Simulation summary

Q: What does HSE06@PBE give for Bi substituting for As in zinc-blende GaAs (F-43m) (1 in 16)?
A: The theoretical max. energy gap near EF is 0.959 eV and the theoretical gap between the highest occupied and lowest unoccupied levels is 0.959 eV.
As measured, undoped GaAs (F-43m) has a band gap of 1.43 eV (bulk).